First-principles data

According to HSE06 on r2SCAN geometries, a Zn atom (bonded to 3 O and 1 H; to 4 O without the defect; 1.69 Å from the defect) at an O vacancy holding two H (charge 0; as two H on metals; the missing O was bonded to 1 Ga and 3 Zn; nearest metals Zn at 1.7 Å, Zn at 1.9 Å, Zn at 1.9 Å, Ga at 2.4 Å and In at 3.5 Å) in amorphous indium gallium zinc oxide with an atomic ratio of In:Ga:Zn = 1:2:1 (remark: such values missed their lab check; a learned potential made the glass; includes a lasting rearrangement of the glass) has a zinc-67 quadrupolar coupling C_Q of 24.6 MHz.
At the r2SCAN+rVV10 level, ZnO, layered hexagonal, buckling suppressed by constraint, Mg dopant on 50% of cation sites (on a wurtzite-phase (0001) template at 0% epitaxial strain, single quasirandom Zn24Mg24O48 supercell) (remark: not checked against measurements) shows a unit-cell parameter a of 3.247 Å and a lattice constant c of 4.585 Å.